1. K5ZnP2 (space group R-3m): DFT-r2SCAN ΔE$_f$ -0.30 eV/atom
2. BaMgSbF (space group P4/nmm): DFT-HSE06 theoretical smallest direct gap 1.75 eV
3. Y$_2$Si$_4$CN$_6$ (space group P6$_3$): DFT-r2SCAN theoretical smallest direct gap 3.64 eV
4. GdCo$_2$Ni$_2$B (space group Cmm2): DFT-r2SCAN (remark: the magnetic order is undecided) magnetic moment 0.83 μB per atom